Computed values

La6ZnBi2(10-10) (space group P-62m, #189), thickness t = 22.4 Å by DFT (PBEsol) → work function Φ 2.95 eV
Ba6Ni5O15 (space group R32, #155) by TASK → maximum spin magnetic moment on a single atom 1.648 μ_B
ScPdSi(001) (space group Pnma, #62), thickness t = 7.5 Å by r2SCAN meta-GGA → mean distance to the closest neighbouring atom 2.542 Å, film thickness measured between the outermost atomic centers 6.122 Å, shortest interatomic contact 2.422 Å
La6As3BiSb2 (space group C2/m, #12) by DFT (PBEsol) → computed band gap 0.00 eV
Ba3Sr3AgZn2 (space group P31m, #157), gallium dopant on a zinc site, 1 out of 6 by DFT (PBEsol) → lattice constant a 8.636 Å, cell length c 5.247 Å, average of the 9 shortest interatomic distances from the doping site 3.519 Å, ΔV/V (per-atom volumes) -0.198 %
Ta5WMo4(110) (space group P4/mmm, #123), thickness t = 6.8 Å by r2SCAN meta-GGA (remark: doubtful) → average DOS within approximately ±0.2 eV of the Fermi level 0.915 states/eV per atom
PdAuSn (space group I4mm), (110) surface, 10.0 Å film by r2SCAN meta-GGA → computed band gap 0.00 eV
In3GaSb4 (space group Cm, #8), selenium dopant on an antimony site (site 6 of 8), 1 out of 24 by vdW-DF2 → computed energy of the lowest unoccupied state relative to the highest occupied state 0.000 eV
FeNi3P2(110) (space group C2/c, #15), thickness t = 13.5 Å by SevenNet-0 (machine-learned potential) → γ_surf 1.21 J/m2
Ti3AuC (space group Pm-3m, #221) by r²SCAN+SOC → average DOS within approximately ±0.4 eV of the Fermi level 0.587 states/eV per atom
Cr4Fe (space group C2/m, #12) by PBEsol+DMFT → max. long-lived d moment (PM state) 1.057 μ_B, largest instantaneous d-shell moment m_inst 2.023 μ_B, m*/m_band 1.849
Y4RuIr2 (space group R-3m), (0001) surface, 15.5 Å film by r²SCAN+D3(BJ) → γ_surf 1.15 J/m2
Ca4AsBiO (space group I4mm, #107) by WC → computed maximum gap around the Fermi energy 1.120 eV, computed energy of the lowest unoccupied state relative to the highest occupied state 1.120 eV
Hf3Pt2NiAl3 (space group P31m, #157), neutral nickel on the platinum site, 27-atom cell, μ_i = μ_i(pure element) by rSCAN (remark: doubtful: it includes the strain energy of another functional's geometry) → E_f 1.45 eV
Nb2WMoSe8 (space group P1, #1), neutral selenium vacancy (site 7 of 8), 24-atom cell, μ_i = μ_i(pure element) by rVV10 → E_f 2.52 eV
TiSb4 (space group Cmmm) by HSE06 hybrid DFT → average DOS within approximately ±0.4 eV of the Fermi level 0.498 states/eV per atom, maximum phonon frequency at Γ (simulation cell) 208.2 cm^-1